Simulation summary

Compound & Space group & System & expt. & Theory & Real part of the complex refractive index at 589 nm with excitonic effects \\
\hline
ScAg$_{2}$GaS$_{4}$ & I$\bar{4}$, tetragonal & - & - & HSE06+BSE & 2.702 \\
BeZnS$_{2}$ & R3m, rhombohedral & +1.6% biaxial strain parallel to (0001), zero out-of-plane strain & - & HSE06+BSE & 2.517 \\
YScIn$_{2}$N$_{4}$ & P2/m, monoclinic & - & - & HSE06+BSE & 3.039 \\
CaMg$_{5}$Se$_{6}$ & C2/m, monoclinic & +1% biaxial strain parallel to (100) & - & HSE06+BSE & 2.694 \\
beta-Si$_{3}$N$_{4}$ & - & -1.5% axial strain in the [11$\bar{2}$0] direction & unstrained Si3N4 (β, P63/m): refractive index = 2.05 (at 589 nm, least principal value) & HSE06+BSE & 2.142 \\
GaAlP$_{2}$ & R3m, rhombohedral & at 4.5 GPa & - & HSE06+BSE & 3.305 \\
Lu4O4H3F & Pm & - & - & HSE06+BSE & 2.188 \\
LaAl$_{2}$LuO$_{6}$ & P3m1, trigonal & - & - & HSE06+BSE & 2.032 \\
ZnAlNO & Pmc2$_{1}$, orthorhombic & - & - & HSE06+BSE & 2.122 \\
wurtsalt ZnZrN$_{2}$ & - & +3% biaxial strain parallel to (0001), zero out-of-plane strain & - & HSE06+BSE & 3.107 \\
AlB2N3 & P3m1 & +0.5% uniaxial strain along [11-20] & - & HSE06+BSE & 2.261 \\
LiLa$_{2}$CuO$_{2}$Se$_{2}$ & P$\bar{4}$m2, tetragonal & - & - & HSE06+BSE & 2.647 \\
wurtzite BeS & - & - & - & HSE06+BSE & 2.451 \\
Mg$_{2}$SnSiN$_{4}$ & I$\bar{4}$2m, tetragonal & -4.5% [100] uniaxial strain, lateral dimensions fixed & - & HSE06+BSE & 2.279 \\
Mg2SiGeO6 & C2/m & - & - & HSE06+BSE & 1.899 \\
CaIn$_{2}$O$_{4}$ & Cmcm, orthorhombic & same cell size and shape as CaSc$_{2}$O$_{4}$ & - & G0W0+BSE & 2.072 \\